First-principles data

When AuBaO2 (R-3m) is calculated with SevenNet-0 (machine-learned potential) (remark: doubtful: it relaxed to a cell whose proportions differ from the given one's by over 8%), the elastic stiffness constant C44 is 2.95 GPa, the Poisson's ratio (Hill) is 0.411, the polycrystalline longitudinal elastic wave velocity vl is 2.785 km s⁻¹, the polycrystalline transverse sound velocity is 1.083 km s⁻¹ and the Debye characteristic temperature from elastic data is 125.9 K.